DFT results

We ran r2SCAN on HSE06 geometries on a substitutional nickel impurity at the zirconium site in m-zirconium(IV) oxide (charge -1, spin 1/2, about C1 symmetry, nucleus: Ni with 6 O at 1.86 to 2.19 Å, part of the defect and with the most spin) (remark: not checked against measurements) and found that its C_Q(⁶¹Ni) is -28.0 MHz.
We ran PBEsol on HSE06 geometries on Zn on Si's site next to interstitial Ni in diamond cubic Si in Fd-3m (charge 0, spin 1, about C3v symmetry, nucleus: Ni with 1 Zn at 2.30 Å and 6 Si at 2.48 to 2.59 Å, part of the defect and with the most spin) (remark: not checked against measurements; the ground state is unsure) and found that its C_Q(⁶¹Ni) is 7.01 MHz.